Simulation summary

crystal; symmetry; method; result
C6H6ClN3O2; Pc; r2SCAN+rVV10; "mean Bader atomic volume of carbon 7.3 Å^3; mean Bader atomic volume of hydrogen 4.8 Å^3; mean Bader atomic volume of oxygen 15.3 Å^3; mean Bader atomic volume of nitrogen 15.1 Å^3; mean Bader atomic volume of chlorine 29.8 Å^3"
MoTeS; R3m; r2SCAN+rVV10; "closest Mo–S contact distance 2.43 Å; closest Mo–Te contact distance 2.71 Å"
LaAg3Se3; R-3; r2SCAN+rVV10; "∂E_g/∂p 10.9 meV/GPa; theoretical band-gap deformation potential dE_g/d ln V -0.52 eV; theoretical derivative of the smallest direct gap with respect to ln V -0.52 eV; bulk modulus of elasticity 48.2 GPa"
C15H14FNO2; C2; r2SCAN+rVV10 shifted to the HSE06 gap; "refractive index n (λ → ∞) 1.78; ε_inf 3.17; optical constant n at 589 nm 1.84; zero-frequency electronic birefringence Δn(0) 0.213; Δn(589 nm) 0.244; reciprocal dispersive power 18"